Simulation summary

When scandium replacing calcium in intermetallic Ca₂Zn₇Al in #115 (1 in 8) is calculated with r2SCAN, the unit cell dimension a is 4.090 Å, the cell parameter along the c axis is 10.96 Å, the average distance from the dopant site to its 16 nearest neighbors is 3.238 Å and the volume change per atom is -1.485 %.
We ran r2SCAN on platinum replacing rhodium (site 3 of 3) in intermetallic Ru₅Rh₃Co₄ in #156 (11.1% Pt) and found that its unit cell dimension a is 2.669 Å, its cell parameter along the c axis is 25.02 Å, its average distance from the dopant site to its 12 nearest neighbors is 2.670 Å and its volume change per atom is 0.344 %.
When intermetallic TiTaMo₆ in #123 is calculated with r2SCAN, the unit cell dimension a is 4.481 Å, the cell parameter along the c axis is 6.335 Å, the ρ is 10.50 g cm⁻³, the mean nearest-neighbour (NN) spacing is 2.741 Å and the mean Ta–neighbor distance (8 nearest neighbors) is 2.748 Å.
When Mo₁₅SiSb₁₁ in #8 is calculated with r2SCAN, the unit cell dimension a is 14.26 Å, the b-axis lattice constant is 10.25 Å and the cell parameter along the c axis is 10.07 Å.
We ran HSE06 on rubidium replacing potassium in KH₂N in #18 (1 in 16) and found that its unit cell dimension a is 4.619 Å, its b-axis lattice constant is 5.513 Å, its cell parameter along the c axis is 4.314 Å, its average distance from the dopant site to its 12 nearest neighbors is 3.018 Å and its volume change per atom is 0.799 %.
We ran r2SCAN on Al₅Se₈ (aluminum selenide) in #216 and found that its unit cell dimension a is 10.45 Å, its ρ is 4.469 g cm⁻³, its mean nearest-neighbour (NN) spacing is 2.464 Å and its minimum distance between any two atoms is 2.419 Å.
When S substituting for O (site 2 of 3) in Cd3ZnO4 in Pmn21 (1 in 16) is calculated with r2SCAN, the unit cell dimension a is 7.093 Å, the b-axis lattice constant is 6.097 Å, the cell parameter along the c axis is 5.701 Å, the average distance from the dopant site to its 4 nearest neighbors is 2.437 Å and the volume change per atom is 2.607 %.
We ran r²SCAN+rVV10 on PtNb₂Te₆ (platinum niobium telluride) in #12 and found that its unit cell dimension a is 13.75 Å, its b-axis lattice constant is 3.580 Å, its cell parameter along the c axis is 11.26 Å, its ρ is 7.744 g cm⁻³, its mean nearest-neighbour (NN) spacing is 2.716 Å and its conventional unit-cell parameter β is 117.5 deg.
We ran HSE06 on intermetallic NaSrBi in #189 and found that its unit cell dimension a is 8.393 Å, its cell parameter along the c axis is 4.952 Å, its ρ is 5.270 g cm⁻³, its mean nearest-neighbour (NN) spacing is 3.312 Å and its minimum distance between any two atoms is 3.196 Å.
We ran r²SCAN+rVV10 on titanium replacing tin in 1T-SnSe₂ (1 in 9) and found that its unit cell dimension a is 3.809 Å, its cell parameter along the c axis is 6.227 Å, its average distance from the dopant site to its 6 nearest neighbors is 2.609 Å and its volume change per atom is -1.127 %.
When palladium replacing copper in intermetallic Ca₃Cu₂Al₇ in #12 (1 in 6) is calculated with PBEsol, the unit cell dimension a is 9.593 Å, the b-axis lattice constant is 5.537 Å, the cell parameter along the c axis is 9.113 Å, the average distance from the dopant site to its 6 nearest neighbors is 2.562 Å and the volume change per atom is 0.427 %.
When cadmium replacing antimony in Li₂RbSbBr₆ in #148 (1 in 4) is calculated with r2SCAN, the unit cell dimension a is 6.901 Å, the cell parameter along the c axis is 24.83 Å, the average distance from the dopant site to its 6 nearest neighbors is 2.787 Å and the volume change per atom is -1.350 %.
When arsenic replacing nitrogen (site 1 of 2) in Nb₃CN₂ in #4 (1 in 8) is calculated with r2SCAN, the unit cell dimension a is 3.070 Å, the b-axis lattice constant is 5.595 Å, the cell parameter along the c axis is 8.124 Å, the average distance from the dopant site to its 6 nearest neighbors is 2.441 Å and the volume change per atom is 5.592 %.
We ran r2SCAN on C substituting for As (site 1 of 3) in Nb2AsP in C2 (12.5% C) and found that its unit cell dimension a is 10.64 Å, its b-axis lattice constant is 11.56 Å, its cell parameter along the c axis is 4.768 Å, its average distance from the dopant site to its 6 nearest neighbors is 2.412 Å and its volume change per atom is -2.087 %.
We ran r2SCAN on La₂Pt₄AlGe₃ (lanthanum platinum aluminum germanide) in #115 and found that its unit cell dimension a is 4.360 Å and its cell parameter along the c axis is 10.21 Å.
When arsenic replacing sulfur (4-fold site) in BaCo₂S₃ (barium cobalt sulfide) in #63 (1 in 12) is calculated with r2SCAN, the unit cell dimension a is 8.578 Å, the b-axis lattice constant is 10.93 Å, the cell parameter along the c axis is 5.275 Å, the average distance from the dopant site to its 4 nearest neighbors is 2.286 Å and the volume change per atom is -5.190 %.